First-principles data

tetragonal LaSH(100) (P4/nmm), 12.2 Å film; revPBE+D3(BJ); electron affinity (EA) 2.81 eV
Ga6Se5S, two-dimensional (2D) nanosheet; PBE (remark: doubtful); electron affinity (EA) 3.80 eV
Ga2AlP2Sb (P3m1), (11-20) surface, 4.1 Å film; HSE06; electron affinity (EA) 3.40 eV
trigonal AlBN2(11-20) (P3m1), 8.6 Å film; vdW-DF; electron affinity (EA) 2.49 eV
trigonal In2NAs(11-20) (P3m1), 7.7 Å film; PBEsol; electron affinity (EA) 4.56 eV
orthorhombic SiGe(010) (Imm2), 3.9 Å film, hydrogen-capped; PBEsol; electron affinity (EA) 3.01 eV
InGaTe2 (P63mc), sheet, 2 layers; r2SCAN+D3(BJ)-ATM (remark: doubtful); electron affinity (EA) 3.92 eV
monoclinic La4S5O(010) (Cm), 4.3 Å film; PBE; electron affinity (EA) 2.76 eV
trigonal SnGe2Se2Te(11-20) (P3m1), 8.3 Å film; PBE; electron affinity (EA) 4.05 eV
tetragonal AgTcO4(001) (I4_1/a), 8.3 Å film; PBE; electron affinity (EA) 5.74 eV
monoclinic ZnSiO3(001) (C2/m), 11.0 Å film; LDA; electron affinity (EA) 5.15 eV
R-Nb2O5(100), 6.5 Å film; HSE06@PBE; electron affinity (EA) 3.09 eV; vs observed: Nb2O5 (phase not stated): electron affinity 4.33 eV